First-principles data

- CaNa₄TeI₄ (I4/mmm, No. 139): DFT (r2SCAN) density 3.83 g/cm^3, decomposition energy (negative if stable) 19 meV atom⁻¹, crystal binding energy relative to isolated atoms 2.92 eV atom⁻¹
- MoSc₂MgO₆ (R3, No. 146): DFT (r2SCAN) density 4.50 g/cm^3, decomposition energy (negative if stable) 123 meV atom⁻¹, crystal binding energy relative to isolated atoms 6.30 eV atom⁻¹
- CuMg17(CN2)18 (C2/m): DFT (r2SCAN) density 2.55 g/cm^3, decomposition energy (negative if stable) 21 meV atom⁻¹, crystal binding energy relative to isolated atoms 5.45 eV atom⁻¹
- IrMg₂O₄ (Cmmm, No. 65): DFT (r2SCAN) density 6.53 g/cm^3, decomposition energy (negative if stable) 118 meV atom⁻¹, crystal binding energy relative to isolated atoms 5.12 eV atom⁻¹
- orthorhombic NbCaO₃: DFT (PBEsol) density 4.98 g/cm^3, decomposition energy (negative if stable) 54 meV atom⁻¹, DOS(EF) 0.33 per eV per atom
- GaMnMgCuO₄ (I4̄, No. 82): r²SCAN+U density 4.70 g/cm^3
- anti-Ruddlesden–Popper Ca₄As₂O (I4/mmm, No. 139): DFT (r2SCAN) density 3.42 g/cm^3, decomposition energy (negative if stable) -51 meV atom⁻¹, crystal binding energy relative to isolated atoms 4.37 eV atom⁻¹
- Al₃B (R3̄m, No. 166): DFT (r2SCAN) density 2.53 g/cm^3, decomposition energy (negative if stable) 267 meV atom⁻¹, crystal binding energy relative to isolated atoms 4.00 eV atom⁻¹, DOS(EF) 0.32 per eV per atom
- Al₂RhFe (Pmmn, No. 59): DFT (r2SCAN) density 6.67 g/cm^3, decomposition energy (negative if stable) 50 meV atom⁻¹, crystal binding energy relative to isolated atoms 4.98 eV atom⁻¹, DOS(EF) 0.38 per eV per atom
- Co₂WB (Cmcm, No. 63): DFT (r2SCAN) density 12.90 g/cm^3, decomposition energy (negative if stable) 95 meV atom⁻¹, crystal binding energy relative to isolated atoms 6.09 eV atom⁻¹, DOS(EF) 0.44 per eV per atom
- CoFeSi₂ (P2₁, No. 4): DFT (r2SCAN) density 6.63 g/cm^3, decomposition energy (negative if stable) -12 meV atom⁻¹, crystal binding energy relative to isolated atoms 5.08 eV atom⁻¹, DOS(EF) 0.14 per eV per atom
- Co5Pt2Ga (Amm2): DFT (r2SCAN) density 12.53 g/cm^3, decomposition energy (negative if stable) 142 meV atom⁻¹, crystal binding energy relative to isolated atoms 4.82 eV atom⁻¹, DOS(EF) 0.59 per eV per atom
- CoSrO₂F (Pnma, No. 62): r²SCAN+U density 5.19 g/cm^3, decomposition energy (negative if stable) 35 meV atom⁻¹
- La₂SrGeO₆ (Cmcm, No. 63), NM calculation: r²SCAN+U density 5.57 g/cm^3
- Pt2SnVSe6 (P-1): r²SCAN+rVV10 density 8.00 g/cm^3, decomposition energy (negative if stable) 159 meV atom⁻¹, crystal binding energy relative to isolated atoms 4.15 eV atom⁻¹, DOS(EF) 0.05 per eV per atom
- Fe₇Mn₆Ho₃B₂ (P6/mmm, No. 191): DFT (r2SCAN) density 7.86 g/cm^3, decomposition energy (negative if stable) 107 meV atom⁻¹, DOS(EF) 0.72 per eV per atom
- Cr₃AlFe₅Ni₃O₁₅N (Cm, No. 8): DFT (r2SCAN) density 5.26 g/cm^3, crystal binding energy relative to isolated atoms 5.35 eV atom⁻¹
- VCu₂LiO₄ (I4̄2m, No. 121): r²SCAN+U+rVV10 density 4.64 g/cm^3
- BeAlBO4 (Cmcm): DFT (r2SCAN) density 3.62 g/cm^3, decomposition energy (negative if stable) 99 meV atom⁻¹, crystal binding energy relative to isolated atoms 6.41 eV atom⁻¹
- RuCrBaH₆ (Cc, No. 9): DFT (r2SCAN) density 4.79 g/cm^3, crystal binding energy relative to isolated atoms 3.19 eV atom⁻¹
- Sn₂Sr₅Ge (Ima2, No. 46): DFT (r2SCAN) density 4.28 g/cm^3, decomposition energy (negative if stable) 6 meV atom⁻¹, crystal binding energy relative to isolated atoms 3.16 eV atom⁻¹, DOS(EF) 0.13 per eV per atom
- Cu3RuO5 (P-1): DFT (r2SCAN) density 6.50 g/cm^3, decomposition energy (negative if stable) 60 meV atom⁻¹, crystal binding energy relative to isolated atoms 4.43 eV atom⁻¹, DOS(EF) 0.22 per eV per atom
- RhScSrS₄ (P2₁/m, No. 11): DFT (r2SCAN) density 3.86 g/cm^3, decomposition energy (negative if stable) 64 meV atom⁻¹, crystal binding energy relative to isolated atoms 4.97 eV atom⁻¹
- Mo₄Si (P2₁3, No. 198): DFT (r2SCAN) density 9.04 g/cm^3, decomposition energy (negative if stable) 250 meV atom⁻¹, crystal binding energy relative to isolated atoms 5.45 eV atom⁻¹, DOS(EF) 0.66 per eV per atom
- CuCo₃TaAs₄ (Pm, No. 6): r²SCAN+rVV10 density 9.44 g/cm^3, decomposition energy (negative if stable) 90 meV atom⁻¹, crystal binding energy relative to isolated atoms 4.63 eV atom⁻¹, DOS(EF) 0.38 per eV per atom
- rock-salt CrN: DFT (r2SCAN) density 6.17 g/cm^3, decomposition energy (negative if stable) -315 meV atom⁻¹, crystal binding energy relative to isolated atoms 5.00 eV atom⁻¹ [lab value: density = 6.14 g/cm³ (cubic, theoretical density), cohesive energy = 5.15 eV per atom (rock-salt)]
- Re₃Ti₅Sr₆Ba₂O₂₄ (C2/m, No. 12): r²SCAN+U density 6.65 g/cm^3, decomposition energy (negative if stable) 20 meV atom⁻¹
- NaCaYTe3 (P3m1): DFT (r2SCAN) density 4.56 g/cm^3, decomposition energy (negative if stable) 53 meV atom⁻¹, crystal binding energy relative to isolated atoms 4.00 eV atom⁻¹
- CuMn₂SbN (P4/mmm, No. 123): DFT (r2SCAN) density 7.28 g/cm^3, decomposition energy (negative if stable) 177 meV atom⁻¹, crystal binding energy relative to isolated atoms 3.70 eV atom⁻¹, DOS(EF) 0.38 per eV per atom
- AlGaAg₂O₄ (C2/c, No. 15): DFT (r2SCAN) density 6.80 g/cm^3, decomposition energy (negative if stable) 5 meV atom⁻¹, crystal binding energy relative to isolated atoms 4.74 eV atom⁻¹
- gamma-VH₂ (Fm3̄m, No. 225), NM calculation: DFT (r2SCAN) density 4.79 g/cm^3, crystal binding energy relative to isolated atoms 3.35 eV atom⁻¹, DOS(EF) 0.443 per eV per atom [lab value: VH2 (Fm-3m): density = 4.51 g/cm³, cohesive energy = 3.42 eV per atom]
- RuZr₂O₆ (I4/mmm, No. 139): DFT (r2SCAN) density 6.99 g/cm^3, decomposition energy (negative if stable) 207 meV atom⁻¹, crystal binding energy relative to isolated atoms 6.54 eV atom⁻¹